Formula, Case, Method, Remark, Result
clean Si(001)-(2×1) surface, "band of the bend of SiH bonded to B, C and two Si (the higher in wavenumber of 2 such; one mode per cell) at the reacting site after the step BH3(g) → BH2* + H* (at the two atoms of one dimer (bare Si and bare C)), A_cell = 2.4 nm²", rev-vdW-DF2, not checked against measurements; the product may have lower forms, IR band intensity per simulation cell (electric field along the surface normal) 0.1 km/mol
monoclinic zirconium dioxide, "F(O)-Hf(Zr), charge 0, spin 1/2, on the O site with 3 Zr at a mean 2.09 Å, about C1 symmetry, nucleus: Zr with 6 O at 2.12 to 2.26 Å and 1 F at 2.23 Å, with the most spin", PBEsol on HSE06 geometries, -, site spin magnetisation (Voronoi-cell integration) 0.275 electrons